Calculated properties

Formula & Space group & Case & Theory & Remark & Result \\
\hline
4H-SiC & - & substitutional beryllium on the carbon site, 4H polytype, charge -2, on the C site with 4 Si at 1.89 Å, atom: Be with 4 Si at 1.95 Å, part of the defect & HSE06 ΔSCF on r²SCAN geometries & such values missed their lab check, which had only other elements; metastable, as the same atoms form a lower defect & Be 1s core-level binding energy shift relative to substitutional Be on the Si site in charge state -2 -4.15 eV \\
beta-Ga$_2$O$_3$ & C2/m, No. 12 & substitutional beryllium on the gallium site paired with substitutional sulfur on the oxygen site, charge -1, on the Ga site with 4 O at 1.84 to 1.87 Å and the O site with 3 Ga at 1.84 to 1.94 Å, atom: Be with 3 O at 1.62 to 1.68 Å and 1 S at 2.13 Å, part of the defect & HSE06 ΔSCF on r²SCAN geometries & such values missed their lab check, which had only other elements & Be 1s core-level binding energy shift relative to substitutional Be on the Ga site in charge state -1 -0.24 eV \\